DFT results

crystal & symmetry & case & functional & remark & result \\
\hline
Nb$_2$HfB$_4$ & Immm & H in an interstitial position & r²SCAN & - & binding energy (BE) of one additional H atom -0.63 eV; relaxation volume of one H interstitial 2.1 Å³; difference in total cell magnetic moment (with minus without one interstitial H atom) 0.00 Bohr magnetons \\
YRhSi3 & I4mm & no spin & r²SCAN & - & atomic volume 17 Å^3/atom \\
GaSe, doped with 10^17.4 cm⁻³ Cd, grown at 900 °C with anion share 0.9 & - & - & our DFT code (r2SCAN) & - & log10 p (cm^-3) 17.03; log₁₀ solid solubility (cm⁻³) 18.19; dopant supersaturation -0.263 eV \\
ThCr2Si2-type Co$_2$LaSi$_2$ & - & - & GGA-PBE & - & density ρ 6.44 g/cm3; formation energy with respect to competing phases -55 meV per atom; cohesive energy 5.40 eV atom⁻¹; D(E$_F$) 0.67 per eV per atom \\
SmPd4In3 & Im-3m & (110) surface & learned potential, on a structure that it relaxed and DFT didn't & - & MLIP adsorption energy E$_{ads}$ of C at the MLIP-relaxed geometry 3.57 eV; MLIP adsorption energy of CH$_3$ (MLIP-relaxed structure) 0.82 eV; MLP-predicted E$_{ad}$ of C minus that of CH$_3$ on the MLP-relaxed structure 2.75 eV \\
(1 1 1) cubic Laves phase Os$_2$La surface & - & - & r²SCAN & - & surface energy per unit area 1.3 J m⁻² \\
molybdenum borosilicide T2 phase & - & - & r²SCAN & - & magnetic moment 0.0 μ_B/atom \\
SnSr$_2$Se$_3$ & Imm2 & - & r2SCAN+rVV10 & - & density ρ 4.94 g/cm3; formation energy with respect to competing phases 34 meV per atom; cohesive energy 4.29 eV atom⁻¹ \\
Cd$_2$Tl$_2$O$_3$ & C2/m & - & r2SCAN+rVV10 & - & density ρ 9.14 g/cm3; formation energy with respect to competing phases 190 meV per atom; cohesive energy 3.13 eV atom⁻¹ \\
BaSbO2Cl & Cmcm & - & r2SCAN+rVV10 & - & magnetic moment 0.0 μ_B/atom \\
La2IrAg & Fm-3m & - & GGA-PBE & - & magnetic moment 0.0 μ_B/atom \\
Ga$_2$Zr & Cmcm & - & r²SCAN & - & formation enthalpy -0.6 eV atom⁻¹ \\
Ga$_{22}$Pt$_4$Ir$_7$Li$_{11}$ & R$\bar{3}$m & - & r²SCAN & - & formation enthalpy -0.5 eV atom⁻¹ \\
Rh$_4$GeSb$_2$P & Pm & - & r²SCAN & - & density ρ 9.40 g/cm3; formation energy with respect to competing phases 85 meV per atom; cohesive energy 4.82 eV atom⁻¹; D(E$_F$) 0.37 per eV per atom \\
InGe$_2$TaO$_8$ & C2/c & - & r²SCAN & - & density ρ 7.45 g/cm3; formation energy with respect to competing phases 50 meV per atom; cohesive energy 5.58 eV atom⁻¹ \\
BaSeS & P4/mmm & - & r2SCAN+rVV10 & - & computed smallest direct gap 1.56 eV \\
diamond (C) doped with boron to 10^19 cm⁻³ at a growth temperature of 1100 °C & - & - & VASP (PBEsol) & in holes, at the solubility limit & log10 of the maximum achievable doping in cm⁻³ 18.28 \\
Pd deposited on Pd(100) at 390 K at a rate of 0.3 ML/s & - & - & PBE barriers and bonds in kinetic Monte Carlo & - & log₁₀(N$_{isl}$/cm⁻²) 12.93; share of the seed surface remaining bare after 1 ML of growth 13.3 % \\
Zr$_3$PbSi$_4$O$_{16}$ & C222 & - & r2SCAN+rVV10 & - & density ρ 5.32 g/cm3; formation energy with respect to competing phases 24 meV per atom; cohesive energy 6.67 eV atom⁻¹ \\
(2 0 1) Rh$_2$La$_2$Li surface & P4/mbm & - & r²SCAN & - & surface energy per unit area 0.8 J m⁻² \\
(1 1 0) Au$_2$Ti surface & I4/mmm & - & GGA-PBE & - & surface energy per unit area 1.2 J m⁻² \\
Ag11Sb & C2/m & (001) surface & r²SCAN & - & surface energy per unit area 0.3 J m⁻² \\
Ga$_3$Sc in the L1_2 structure at scandium richness 0.2 & - & - & VASP (PBEsol) & - & share of {100} facets 36.8 %; relative surface area of the dominant facets 46.5 %; average work function 4.26 eV; average surface stress f 2.11 N/m \\
HF with trifluoroacetic acid, 200 °C, 5000 Pa & - & - & B3LYP-D3(BJ) & the pressure is the additive's, beside 1,000 Pa of HF & transition-state energy with the helper on nitride -0.46 eV \\